Simulation summary

Task: estimate the r2SCAN result for a Zn atom (bonded to 4 O; 2.97 Å from the defect) at interstitial H (charge +1; as a hydroxyl; nearest metals Ga at 2.4 Å, In at 2.6 Å, Ga at 2.8 Å, Ga at 2.9 Å and Zn at 3.0 Å) in InGaZnO<sub>4</sub> in the amorphous phase (remark: such values missed their lab check; a learned potential made the glass; includes a lasting rearrangement of the glass).
Answer: C_Q(⁶⁷Zn) -26.2 MHz and quadrupolar asymmetry 0.61